Calculated properties

With PBEsol, we obtain for the (10-10) surface of Sc2PdGa3 in P63/mmc (9.1 Å film) a work function φ of 3.53 eV. Calculations on I substituting for Se in a sheet of VSe2 (12.5% I) with optB86b-vdW+U (remark: doubtful) yield a conduction band minimum below the vacuum level of 4.96 eV.